Calculated properties

crystal	symmetry	system	functional	result	experimental value
tetragonal Ba2La2Cu2Ti2O11	P4/mmm, #123	-	HSE06	calculated bandgap 2.66 eV	-
SrNi2P4	Fddd	-	Meep, on r2SCAN	wire grid polarizer contrast ratio at 193 nm 25.5 dB; transmittance of the wire-grid polariser at a wavelength of 193 nm 28 %	-
orthorhombic CaNbO3	Pnma, #62	(100) face	r²SCAN	surface formation energy 1.43 J/m^2	-
t-zirconia	-	-	DD-r2SCANH with spin-orbit coupling	calculated bandgap 6.39 eV	band gap = 5.8 eV (tetragonal)
cubic Zn4OSe3	P-43m, #215	-	r²SCAN	enthalpy of formation -0.92 eV per atom	-
rhombohedral tricalcium aluminate	R-3, #148	-	HSE06	calculated bandgap 5.25 eV	-
Sr2LaSbO6	P21/c	-	HSE06	volume per atom 15.0 Å³/atom	-
tetragonal BaAgIn6	P4/mmm, #123	-	r²SCAN	shear elastic modulus 20 GPa; E 52 GPa	-